C on O's site with added H near the interface of amorphous Al2O3 on bixbyite In2O3(001), 0.4 Å into the amorphous Al2O3 from interface 1 by TASK (remark: one site in one model; a metastable level in HSE06; includes a wider rearrangement of the stack; the same calculation in HSE06 missed its lab check) → ε(+3/+2) above E$_{V}$ of bixbyite In$_{2}$O$_{3}$ 1.91 eV, ε(+2/+1) above E$_{V}$ of bixbyite In$_{2}$O$_{3}$ 2.20 eV